{"formula": "Ta5SbAs3", "sg": "Cm", "xc": "revPBE", "remark": "doubtful: it includes the strain energy of another functional's geometry", "energy of mixing from Ta5As4 and Ta5Sb4 in the I4/m structure [meV/atom]": 0.662}